Simulation summary

1. 85.7Y₂O₃–9.5HfO₂–4.8Ta₂O₅ glass (mol%): r2SCAN+rVV10 (remark: a learned potential made the glass) density 5.540 g/cm³, Young's modulus 114.320 GPa, mean coordination of the cations 6.118, mean bond length 2.261 Å, formation energy -3.780 eV/atom
2. 86.4HfO₂–8La₂O₃–5.7Al₂O₃ glass (mol%): r2SCAN+rVV10 (remark: a learned potential made the glass) density 8.51 g/cm³
3. 77.1HfO₂–12.5TiO₂–4.2Ta₂O₅–6.2MgO glass (mol%): r2SCAN+rVV10 (remark: a learned potential made the glass) density 8.490 g/cm³, Young's modulus 136.378 GPa, mean coordination of the cations 6.215, mean bond length 2.075 Å, formation energy -3.573 eV/atom
4. Sb₅₀Ge₁₇Se₃₃ glass: r2SCAN+rVV10 (remark: a learned potential made the glass) density 5.50 g/cm³